compound & space group & case & method & remark & result \\
\hline
tetragonal ZnMgSe$_2$ & P$\bar{4}$m2 & W atom occupying a Mg lattice site (W$_\text{Mg}$), an ordered alloy & DD-RSH-CAM & - & distance from the W atom to its nearest neighbour, Se (charge +3) 2.37 Å; displacement of the W atom from the lattice site (charge +3) 0.01 Å; distance from the W atom to its nearest neighbour, Se (charge +2) 2.44 Å; displacement of the W atom from the lattice site (charge +2) 0.00 Å; distance from the W atom to its nearest neighbour, Se (charge +1) 2.51 Å; displacement of the W atom from the lattice site (charge +1) 0.04 Å \\
reaction Al(hfac)I2* → Al(hfac)I* + I* on Al/Cu-terminated θ-CuAl2(101) & - & hfac: hexafluoroacetylacetonate & harmonic transition-state theory on RPBE//rev-vdW-DF2 & the reactant is unbound in this method, so this means little & log10 of the forward rate constant in s⁻¹ (200 °C) 11.7; log10 of the forward rate constant in s⁻¹ (300 °C) 11.8; log10 of the forward rate constant in s⁻¹ (400 °C) 11.8 \\
unmodified TiN (100) surface & - & ordered monolayer of the phosphonic acid C11H23O3P (R-PO(OH)2 → RPO3H* + ½ H2, R = undec-10-enyl) & optB88-vdW on rev-vdW-DF2 geometries & this kind of calculation missed its lab check & packing density with the lowest energy per molecule (out of 3.2, 3.74 and 4.48) 3.74 molecules/nm² \\
surface-hydroxylated α-Al$_2$O$_3$(0001) with bridge-bonded OH at an areal density of 15.3 nm⁻² & - & band of the bend of OH bonded to two Al and Zn (the 2nd highest in wavenumber of 3 such; one mode per cell) at the reacting site after the step O-SiMe3* + ZnEt2 → O-ZnEt* + SiMe3Et (earlier: SiMe3(NMe2) binds at O-H and loses NMe2 as HNMe2), 1.4 nm² cell & r²SCAN+rVV10 & such values missed their lab check in r2SCAN+rVV10; the product may have lower forms & harmonic wavenumber 1029 cm-1; harmonic wavenumber with D in place of H 759 cm-1 \\
CrF$_3$(01$\bar{1}$2) at its fivefold site & - & reaction Cr(NMe2)* + F* + HNMe2(g) → Cr(NMe2)2* + HF(g) at a top Cr atom (originally bonded to 5 F), 1.27 nm² cell & RPBE//r²SCAN+rVV10 & not checked against measurements; a ligand is more a radical than an anion; a state may be metastable; another spin state is close in energy; electrons also move or pair; includes a change of distant moments; its electronic state is in doubt & reaction energy of the ligand's uptake 0.91 eV \\
interstitial Mo atom in low-density a-SiO$_2$ & - & charge +1, mean over cells & r2SCAN meta-GGA & the glass is a bond-switching model & Bader charge of Mo (at the transition state of migration) 0.91 e; net spin moment (at the transition state of migration) 5 μB; distance from Mo to its nearest atom (at the transition state of migration) 2.38 Å; strain energy of the glass (at the transition state of migration) 0.35 eV \\
2H-phase WS$_2$ (P63/mmc) with 2.08% C-for-S substitution (dopant concentration 7.7×10²⁰ cm⁻³) & - & bulk layered crystal, periodic array of neutral dopants, at the undoped r2SCAN+rVV10 lattice, no spin-orbit coupling & LAK on r²SCAN+rVV10 geometries & not checked against measurements & shift on doping of the lowest level into which the conduction band edge splits 0.029 eV; spectral weight of the lowest level into which the conduction band edge splits 59 %; shift on doping of the second-lowest level into which the conduction band edge splits 0.089 eV; spectral weight of the second-lowest level into which the conduction band edge splits 22 %; shift on doping of the third-lowest level into which the conduction band edge splits 0.294 eV; spectral weight of the third-lowest level into which the conduction band edge splits 9 % \\
anatase (titanium dioxide) & - & Ti-site vacancy (V$_\text{Ti}$), net spin 1 μB at charge -1 and 0 μB at charge -2, in a metastable form at charge -1 & r2SCAN meta-GGA & one charge is never the lowest (negative U); the host also self-traps holes; from an extrapolated curve; such barriers missed their lab check, and real ones can be far lower & classical capture barrier from the configuration-coordinate curves (hole capture at charge -2) 0.02 eV; Marcus capture barrier (hole capture at charge -2) 0.03 eV \\
perovskite PbTiO3 & - & (110) film at 0% biaxial strain, space group P1, pseudocubic axes a ≤ b & r²SCAN+rVV10 & this method missed its lab check; the cell is polar, so this may be a frozen ferroelectric's response; r2SCAN+rVV10 missed a lab check of how strain shifts anatase's soft mode & soft-mode frequency along a 84 cm-1; soft-mode frequency along b 56 cm-1; soft-mode frequency along c 56 cm-1; soft-mode share of the ionic permittivity along a 0.65; soft-mode share of the ionic permittivity along b 0.43; soft-mode share of the ionic permittivity along c 0.90 \\
zinc-blende gallium phosphide & - & P self-interstitial (P$_\text{i}$), net spin 1 μB at charge 0 and 0 μB at charge -1 & DD-r²SCAN & other motions may carry the capture; such barriers missed their lab check, and real ones can be far lower & Marcus capture barrier (electron capture at charge 0) 0.48 eV; Marcus capture barrier (hole capture at charge -1) 0.83 eV \\
a single Sn adatom at an A step (with a square microfacet) of Re(0001) & - & - & r²SCAN+rVV10 & - & energy at the step's foot relative to the terrace -1.137 eV \\
gas-phase reaction AlH2(SiH3) → AlH + SiH4 & - & - & transition-state theory on ωB97M(2)//PBE0-D3(BJ) & not checked against measurements & log10 of the high-pressure rate constant in s⁻¹ (400 °C) -1.8 \\
initially adsorbate-free CoSi$_2$(111) with an outermost Si-Co-Si trilayer, bearing 24.6 adsorbed O atoms per nm² & - & 1.10 nm² cell & r²SCAN+rVV10 & a rebuilt layer, which a real surface needn't reach; from a provisional projection; the slab may be too thin & mean O-Si ICOHP (added O bonded to 2 Si) -9.00 eV; mean O-Si bond order ICOBI (added O bonded to 2 Si) 0.76 \\
cubic purple plague & Fm$\bar{3}$m & Be atom occupying an Au lattice site (Be$_\text{Au}$), rich limits set by the pure elements or spontaneous vacancies, ignoring other compounds & optB86b-vdW on r²SCAN geometries & not checked against measurements & solution energy (Au-rich, Be from bulk Be) 1.65 eV; solution energy (Al-rich, Be from bulk Be) 0.33 eV \\
amorphous oxide of In and Zn in the atomic ratio 1:2 & - & O atom (bonded to 4 Zn; 3.85 Å from the defect) at interstitial H (charge -1; as H on metal; nearest metals Zn at 1.8 Å, In at 2.0 Å, Zn at 2.8 Å, Zn at 3.0 Å and In at 3.0 Å) & r2SCAN meta-GGA & not checked against measurements; a learned potential made the glass; usually not the lowest form at this charge; without the cell's charged background, about 0.2 eV higher per unit of positive charge; with the core hole its sign may differ & initial-state O 1s binding-energy shift (relative to its element's mean in the defect-free film) 0.21 eV; initial-state O 1s binding-energy shift (relative to the same atom without the defect) 0.03 eV \\
aqueous Si–N hydrolysis (cluster: Si(CH$_3$)$_3$-NHSiH$_3$, model for: SiCN, reagent: H2O, assisting species: NH$_3$) & - & 3 further explicit waters, etchant at 1 mol/L, associative path & r²SCAN-D4/SMD//B3LYP-D4 & this method missed its lab check; ωB97M-V's Si-N barriers are far below those from measured etch rates & Gibbs energy barrier at 25 °C (largest rise from the reactants or any minimum reached first) 107.8 kJ/mol; log10 of the Eyring rate per bond in s⁻¹ (25 °C, 1 mol/L of etchant) -6.1 \\
trivalent silicon defect bonded to three carbon atoms near the interface of SiO$_2$ on the polar faces of 4H-SiC & - & 0.8 Å into the 4H-SiC from interface 1, the Si face, (0001), of 4H-SiC against SiO2, total charge 0, reaction: Si• + H2 → Si-H + H & HISS & one path at one site in one model; the same calculation in HSE06 missed its lab check & reaction energy from separated reactants to separated products 0.81 eV \\
hexagonal niobium disilicide & P6$_2$22 & C40 structure, in tension along [0001], other stresses relaxed & r2SCAN meta-GGA & - & transverse strain (along [2-1-10], at 15% tensile strain) -2.2 % \\
reaction Rh(EtCp)(chd)* → Rh(EtCp)* + chd* on Rh(111) precovered with 7.6 O per nm² & - & 1.57 nm² cell, chd: 1,3-cyclohexadiene & rev-vdW-DF2 & this method missed its lab check on clean surfaces' barriers; the layer has a lower arrangement that the search missed; counts from the reactant's rearranged layer; the top may be too high, as its layer is in a higher form than the reactant's; the search may have missed a lower arrangement of the layer; DFT didn't follow the whole path; it binds differently on the clean surface & energy of the transition state less that on the clean surface, both relative to the gas -0.97 eV \\
clean AlN(000$\bar{1}$) with a 2×2 Al-adatom reconstruction & - & reaction NH2N(CH3)2(g) → NH2* + N(CH3)2* (dissociative adsorption; NH2 goes to the N rest atom and N(CH3)2 to the Al adatom) at an adatom and the nearest rest atom (bare Al and bare N), 1.00 nm² cell & rev-vdW-DF2//r²SCAN+rVV10 & not checked against measurements & adsorption energy before reaction (negative if bound) -2.25 eV \\
Ru & P63/mmc & ordered alloy with Se on 1 of 16 Ru sites, neutral Ru15Se cell of symmetry Pm, in tension along [0001], other stresses relaxed & r2SCAN meta-GGA & run without spin, though a magnetic state lies lower at the highest stress; the cell distorts with no load, and only one orientation of that was followed & distance between the Ru-Ru neighbours that the load stretches most (at 10% tensile strain) 3.128 Å; distance between the Ru-Ru neighbours that the load stretches most (at 11.2% tensile strain) 3.177 Å; distance between the Ru-Ru neighbours that the load stretches most (at 12.5% tensile strain) 3.226 Å \\
SiO$_2$ (amorphous, ordinary density, from bond switching) & - & reaction Si-O + HCl → Si-Cl + H-O of one molecule with one Si-O bond, at one 1.64 Å bond picked for a low transition state, with the attacked Si bonded to 4 O, and the leaving O to 2 Si at an angle of 113° to the bond, in the product & r²SCAN+rVV10 & the glass is a bond-switching model & Bader charge of the attacked Si 3.20 e; Bader charge of the leaving O -1.48 e; Bader charge of the molecule's Cl -0.74 e; Bader charge of the transferred H 0.64 e \\
SiBr3I adsorbed on Si-terminated Mo5Si3(110) & - & - & optB88-vdW//rev-vdW-DF2 & the same calculation in rev-vdW-DF2 missed its lab check & adsorption energy (negative if bound) -0.85 eV; formation energy (against HBr(g), SiH4(g), HI(g) and H2(g)) -3.84 eV \\
amorphous oxide of In and Ga in the atomic ratio 3:1 & - & In atom (with a share of the trapped electrons; neighbours O at 2.17, 2.17, 2.25 and 2.33 Å; nearest metal In at 2.91 Å; 2.66 Å from the defect) at an O vacancy holding one H (charge -1; as H on metal; the missing O was bonded to 3 In and 1 Ga; nearest metals In at 1.9 Å, In at 2.0 Å, Ga at 2.1 Å, In at 2.7 Å and Ga at 3.7 Å) & HSE06 ΔSCF on r²SCAN geometries & not checked against measurements; a learned potential made the glass; it may ionize in a larger cell; metals trap two of the electrons, and in HSE06 such forms are almost never as stable as charge +1; without the cell's charged background, about 0.2 eV higher per unit of positive charge & core-level In 3d binding-energy shift (relative to its element's mean in the defect-free film) -0.39 eV \\
layered hexagonal (held flat) AlN with Li on 2.08% of the cation sites and Si on 4.17% of the cation sites & - & stress-free, one quasi-random Al45Si2LiN48 cell & r²SCAN+rVV10 & - & effective coordination number of N 4.6; mean bond length of N 1.937 Å \\
dissociation of adsorbed CHCCHCC into adsorbed CHCC and CHC on the Al-terminated NiAl(100) surface & - & - & r²SCAN+rVV10//rev-vdW-DF2 & not checked against measurements & reaction energy (each species adsorbed separately) -0.12 eV \\
cubic indium arsenide & F$\bar{4}$3m & Bi atom occupying an As lattice site (Bi$_\text{As}$), neutral, 1e20 defects/cm³ & r²SCAN + T-matrix and Boltzmann transport & this method missed its lab check; the host's gap nearly or wholly closes in this functional & mean phonon-defect scattering rate from the force-constant change alone (0.5 THz) 0.017 ns⁻¹; mean phonon-defect scattering rate from the force-constant change alone (1 THz) 0.83 ns⁻¹; mean phonon-defect scattering rate from the force-constant change alone (1.5 THz) 42 ns⁻¹; mean phonon-defect scattering rate from the force-constant change alone (2 THz) 21 ns⁻¹ \\
a shorted capacitor of polar (Pca21) Hf0.5Zr0.5O2 (111) between Ru(0001) electrodes & - & 6 cation planes thick, ordered alloy, hcp Ru strained to fit the film, abrupt single-domain model, polarization counted from cubic fluorite, with In in place of all the outermost cations and 1/2 O removed for each outermost cation at its top interface, polarized toward the top interface & LDA on r²SCAN+rVV10 geometries & not checked against measurements & shift of the top interface's electron barrier from the stoichiometric interface's 0.84 eV \\
HfSi2 & Cmcm & C49 structure, axes c < a < b, in shear on (010) along [001], other stresses relaxed & r2SCAN meta-GGA & - & shortest Hf-Si distance (among the unstrained crystal's neighbours, at the highest stress) 2.61 Å; longest Hf-Si distance (among the unstrained crystal's neighbours, at the highest stress) 3.19 Å; shortest Si-Si distance (among the unstrained crystal's neighbours, at the highest stress) 2.27 Å; longest Si-Si distance (among the unstrained crystal's neighbours, at the highest stress) 2.61 Å \\
gaseous TaF3(NH2) & - & name: amidotrifluorotantalum & binary-encounter-Bethe (BEB) theory on G0W0 levels//ωB97X-D3(BJ) & not checked against measurements & total electron-impact ionization cross section at 50 eV 9.16 Å²; total electron-impact ionization cross section at 70 eV 10.3 Å²; total electron-impact ionization cross section at 100 eV 10.7 Å²; total electron-impact ionization cross section at 200 eV 9.35 Å²; total electron-impact ionization cross section at 500 eV 5.96 Å²; total electron-impact ionization cross section at 1000 eV 3.74 Å² \\
gas-phase ligand exchange Rh(EtCp)(CO)2 + Al(CH3)3 → Rh(CH3)(CO)2 + Al(EtCp)(CH3)2 & - & - & ωB97X-D3(BJ) & - & Rh-C distance (new bond in the first product) 2.04 Å; Rh-C Mayer bond order (new bond in the first product) 0.86; Hirshfeld charge on the Rh in the first product 0.23 e; Al-C distance (new bond in the second product) 2.25 Å; Al-C Mayer bond order (new bond in the second product) 1.87; Hirshfeld charge on the Al in the second product 0.48 e \\
gaseous Cr(CO)4(NMe3)⁺ & - & cation of: tetracarbonyl(trimethylamine)chromium & ωB97M-V//ωB97X-D3(BJ) & a ground state's spin is unsure & ground-state spin multiplicity 4 \\